{"formula": "Cs2LiLuI6", "sg": "I4/mmm", "xc": "PBEsol", "calculated electronic band gap [eV]": 3.13}
{"formula": "FePt3", "sg": "I4/mmm", "case": "(001) in-plane biaxial strain of -0.75%", "xc": "PBEsol", "magnetization M [μB/atom]": 0.94, "experiment": "unstrained FePt3 (disordered fcc, Fm-3m): saturation moment per atom = 1 μB (disordered by cold working, low temperature)"}